Simulation summary

When ScRhNi₂ (No. 123) is calculated with PBEsol+DMFT, the largest lasting moment of a d shell in the paramagnet is 0.219 μB, the largest instantaneous moment of a d shell is 1.163 μB and the mass enhancement of the quasiparticles is 1.693.
When FeGa (No. 191) is calculated with PBEsol+DMFT, the largest lasting moment of a d shell in the paramagnet is 1.478 μB, the largest instantaneous moment of a d shell is 2.167 μB and the mass enhancement of the quasiparticles is 3.865.
We ran PBEsol+DMFT on Cd₂MnS₃ (No. 186) (remark: not the ground state) and found that its largest lasting moment of a d shell in the paramagnet is 4.824 μB and its largest instantaneous moment of a d shell is 4.842 μB.
When TiV2 (I4/mmm) is calculated with PBEsol+DMFT, the largest lasting moment of a d shell in the paramagnet is 0.321 μB, the largest instantaneous moment of a d shell is 1.938 μB and the mass enhancement of the quasiparticles is 1.315.
When NbAl₇ (No. 10) is calculated with PBEsol+DMFT, the largest lasting moment of a d shell in the paramagnet is 0.143 μB, the largest instantaneous moment of a d shell is 1.746 μB and the mass enhancement of the quasiparticles is 1.047.
When TiAlNb₂O₈ (No. 21) is calculated with PBEsol+DMFT, the largest lasting moment of a d shell in the paramagnet is 0.140 μB, the largest instantaneous moment of a d shell is 1.372 μB and the mass enhancement of the quasiparticles is 1.063.
When RuRh₂Zn (No. 123) is calculated with PBEsol+DMFT, the largest lasting moment of a d shell in the paramagnet is 0.189 μB, the largest instantaneous moment of a d shell is 1.625 μB and the mass enhancement of the quasiparticles is 1.225.
We ran PBEsol+DMFT on Ti₂PtIn (No. 123) and found that its largest lasting moment of a d shell in the paramagnet is 0.348 μB, its largest instantaneous moment of a d shell is 1.669 μB and its mass enhancement of the quasiparticles is 1.352.
We ran PBEsol+DMFT on Hf2TiVN (P4/mmm) (on the lattice of Hf2TiTaN) and found that its largest lasting moment of a d shell in the paramagnet is 1.323 μB, its largest instantaneous moment of a d shell is 2.327 μB and its mass enhancement of the quasiparticles is 1.883.
We ran PBEsol+DMFT on Hf₂VIrO₈ (No. 35) and found that its largest lasting moment of a d shell in the paramagnet is 0.133 μB and its largest instantaneous moment of a d shell is 1.535 μB.
We ran PBEsol+DMFT on ZrTiTa₂Si₂ (No. 107) and found that its largest lasting moment of a d shell in the paramagnet is 0.093 μB, its largest instantaneous moment of a d shell is 1.613 μB and its mass enhancement of the quasiparticles is 1.052.
We ran PBEsol+DMFT on Zr₅VAu₂ (No. 115) (remark: not the ground state) and found that its largest lasting moment of a d shell in the paramagnet is 1.691 μB, its largest instantaneous moment of a d shell is 2.514 μB and its mass enhancement of the quasiparticles is 1.964.
When NbAl₃ (niobium trialuminide) (No. 123) is calculated with PBEsol+DMFT, the largest lasting moment of a d shell in the paramagnet is 0.087 μB, the largest instantaneous moment of a d shell is 1.720 μB and the mass enhancement of the quasiparticles is 1.049.
When Ca2Rh3As (R-3m) (-1% biaxial strain in the (0001) plane) is calculated with PBEsol+DMFT, the largest lasting moment of a d shell in the paramagnet is 0.054 μB, the largest instantaneous moment of a d shell is 1.091 μB and the mass enhancement of the quasiparticles is 1.119.
We ran PBEsol+DMFT on TiAg₅ (No. 123) (at the lattice parameters of ZrAg₅) and found that its largest lasting moment of a d shell in the paramagnet is 0.725 μB, its largest instantaneous moment of a d shell is 1.808 μB and its mass enhancement of the quasiparticles is 1.462.
We ran PBEsol+DMFT on Ni3C (R-3c) and found that its largest lasting moment of a d shell in the paramagnet is 0.058 μB, its largest instantaneous moment of a d shell is 1.050 μB and its mass enhancement of the quasiparticles is 1.349.
We ran PBEsol+DMFT on HgNi (No. 221) and found that its largest lasting moment of a d shell in the paramagnet is 0.097 μB, its largest instantaneous moment of a d shell is 0.924 μB and its mass enhancement of the quasiparticles is 1.529.
We ran PBEsol+DMFT on TiNb₃CN₃ (No. 221) and found that its largest lasting moment of a d shell in the paramagnet is 0.097 μB, its largest instantaneous moment of a d shell is 1.612 μB and its mass enhancement of the quasiparticles is 1.120.
When NiPbO₃ (No. 148) is calculated with PBEsol+DMFT, the largest lasting moment of a d shell in the paramagnet is 0.031 μB and the largest instantaneous moment of a d shell is 1.184 μB.
When NiC₂N₂SeS (No. 8) (uniaxially strained by -1.5% along [010]) is calculated with PBEsol+DMFT, the largest lasting moment of a d shell in the paramagnet is 1.745 μB and the largest instantaneous moment of a d shell is 1.833 μB.
We ran PBEsol+DMFT on Mo₂WB₆ (No. 166) and found that its largest lasting moment of a d shell in the paramagnet is 0.107 μB, its largest instantaneous moment of a d shell is 1.738 μB and its mass enhancement of the quasiparticles is 1.074.
When V2Al3 (C2/m) (-2% uniaxial strain along [001]) is calculated with PBEsol+DMFT, the largest lasting moment of a d shell in the paramagnet is 0.182 μB, the largest instantaneous moment of a d shell is 1.890 μB and the mass enhancement of the quasiparticles is 1.258.
We ran PBEsol+DMFT on CrNb₂CN₂ (No. 71) ((010) biaxial strain, ε = -3%) and found that its largest lasting moment of a d shell in the paramagnet is 1.989 μB and its largest instantaneous moment of a d shell is 2.562 μB.
We ran PBEsol+DMFT on RhSn₂ (No. 225) (at the lattice parameters of PtSn₂) and found that its largest lasting moment of a d shell in the paramagnet is 0.000 μB, its largest instantaneous moment of a d shell is 1.125 μB and its mass enhancement of the quasiparticles is 1.035.